According to rev-vdW-DF2, SiH8 (I-4m2) (at 2 GPa) (remark: without LO-TO splitting) has an ω_max(Γ) of 4288 cm^-1. At the r2SCAN+D4+SOC level, LiSb3O4Br2 (Amm2) (+2% biaxial strain in the (100) plane, other dimensions held) shows a mh* (harmonic average over directions) of 0.970 m₀, an E_strain of 5.850 meV/atom and an average in-plane stress (tensile positive) of 2.548 GPa. At the TASK level, F6Sr2Zn (I4/mmm, tetragonal) shows a theoretical minimum direct band gap of 8.239 eV. According to PET-OMAD-S (machine-learned potential), Ag4CdLa5 (P4/mmm, tetragonal) has a second-order elastic constant C11 of 50.04 GPa, a second-order elastic constant C12 of 50.32 GPa, a second-order elastic constant C13 of 51.97 GPa, a second-order elastic constant C33 of 60.90 GPa and a second-order elastic constant C44 of 20.34 GPa. According to GGA-PBEsol, Al2MoTi3 (Cmmm, orthorhombic) ((100)-plane biaxial strain: -1.5%) has an electronic density of states near the Fermi level (within about 0.4 eV) of 0.625 states/eV per atom, an E_strain of 7.150 meV/atom and an average in-plane stress (tensile positive) of -4.652 GPa. According to GGA-PBEsol, LuMgSn2 (P4/nmm, tetragonal) has a second-order elastic constant C33 of 95.50 GPa, a second-order elastic constant C44 of 41.52 GPa, a VRH Poisson's ratio of 0.261, a polycrystalline P-wave velocity of 3.746 km s⁻¹, a speed of sound (shear waves, polycrystal) of 2.132 km s⁻¹ and an elastic Debye temperature θD of 246.7 K. At the PET-OMAD-S (machine-learned potential) level, AuIn5Sc (P4/mmm, tetragonal) (remark: without LO-TO splitting) shows an ω_max(Γ) of 167 cm^-1. According to LDA, Al9NiRu2Ta4 (P4mm, tetragonal) has an electronic density of states near the Fermi level (within about 0.4 eV) of 0.686 states/eV per atom. According to MS-PBEl, CoN (F-43m, cubic) has a theoretical bandgap energy of 0.00 eV. At the GGA-PBEsol level, Al2Tm (Fd-3m, cubic) shows an atomic volume of 19.6 Å^3/atom. At the PET-MAD-S 1.6+D3(BJ) (machine-learned potential) level, ClGaS (R3m, rhombohedral) shows a ΔHf of -1.13 eV/atom. At the r²SCAN level, AlPtV (P63/mmc, hexagonal) (spin polarization neglected) shows an electronic density of states near the Fermi level (within about 0.4 eV) of 1.028 states/eV per atom and a ΔE with respect to the FM-initialized state of 167.7 meV per V atom. According to HSE, AlBa4Sn8TlZn6 (I-42m, tetragonal) has a ΔHf of -0.43 eV/atom. According to r2SCAN+D3(BJ), MgVI4 (P2/m) (remark: doubtful) has a mh* (harmonic average over directions) of 2.467 m₀. According to GGA-PBEsol, Cu12FeIn3 (P4/mmm, tetragonal) has an atomic volume of 13.1 Å^3/atom. According to BEEF-vdW, TaAl2O4 (Imma) (remark: doubtful: it includes the strain energy of another functional's geometry) has a ΔHf of -2.23 eV/atom. At the MACE-MPA-0 (machine-learned potential) level, GaIr4Ni3 (I4/mmm, tetragonal) shows a Voigt–Reuss–Hill shear modulus of 99.30 GPa, a Young's modulus E in the Hill approximation of 265.0 GPa, a second-order elastic constant C11 of 390.5 GPa, a second-order elastic constant C12 of 206.7 GPa, a second-order elastic constant C13 of 226.8 GPa and a second-order elastic constant C33 of 309.1 GPa. According to GGA-PBEsol, Ca3O9Ti2Zr (P-3m1, trigonal) has a ΔHf of -3.22 eV/atom. According to GGA-PBEsol, Ni6PdPt2Ru3 (Pmm2, orthorhombic) has a density of 12.94 g/cm3, an avg. NN distance rNN of 2.543 Å, a unit-cell parameter a of 3.689 Å, a cell length b of 3.720 Å, a length of lattice vector c of 10.77 Å and an average distance from the Ru site to its 12 nearest neighbors of 2.593 Å. According to GGA-PBEsol, Hg2Mg5S4Se3 (R3m, rhombohedral) has an atomic volume of 24.9 Å^3/atom. According to r²SCAN, AlInS2 (Cm, monoclinic) has a mh* (harmonic average over directions) of 0.365 m₀, a Voigt–Reuss–Hill shear modulus of 15.58 GPa, a Young's modulus E in the Hill approximation of 38.00 GPa, a VRH Poisson's ratio of 0.219 and a polycrystalline P-wave velocity of 3.548 km s⁻¹. At the SG4 level, A15 NiV3 shows an atomic volume of 12.3 Å^3/atom. At the r²SCAN level, Cu4In4SSe7 (Imm2, orthorhombic) (-1.2% uniaxial strain parallel to [010]) (remark: doubtful: the gap is so narrow that the bands may be crossed or inverted) shows a theoretical bandgap energy of 0.03 eV. According to vdW-DF2, Al4InP2Sb3 (Imm2, orthorhombic) (+1.5% uniaxial strain parallel to [001]) has an E_strain of 1.142 meV/atom and an applied uniaxial stress (σ > 0 for tension) of 0.861 GPa. At the r²SCAN level, Ag2Al6MoNi (Amm2, orthorhombic) (-2% uniaxial strain parallel to [100]) shows a distance from Al to its farthest first-shell neighbor of 3.233 Å and an average lateral strain of 0.648 %. At the MS1 level, O6Pb2SnZr (Pmm2, orthorhombic) (remark: doubtful: it includes the strain energy of another functional's geometry) shows a ΔHf of -2.00 eV/atom. According to HSE, 2H-BaNiO3 has a theoretical minimum direct band gap of 3.355 eV and a mh* (harmonic average over directions) of 4.498 m₀. At the HSE03 level, Ti4W5 (P-3m1, trigonal) ((10-10)-plane biaxial strain: -2%) shows an atomic volume of 15.7 Å^3/atom. According to SCAN, InMnRh2 (P4/mmm, tetragonal) has a theoretical bandgap energy of 0.00 eV. According to PBEsol+D3, C4H4Cl2 (P-1, triclinic) (P = 4.5 GPa) has a theoretical bandgap energy of 2.11 eV. At the HSE12 level, O4Rb2Te (I4/mmm, tetragonal) shows a theoretical bandgap energy of 3.21 eV. According to r2SCAN+SOC, AuCuGa2La (I-4m2, tetragonal) has an electronic density of states near the Fermi level (within about 0.2 eV) of 0.535 states/eV per atom.